Simulation summary

Crystal, Symmetry, Method, Remark, GeSiN₂O–GePbN₂O mixing energy (Cm endmembers as reference) [meV atom⁻¹]
Ge₂PbSiN₄O₂, P1, MACE-MPA-0+D3(BJ) (machine-learned potential), doubtful: the cell and its end members may not have kept one structure, -3.892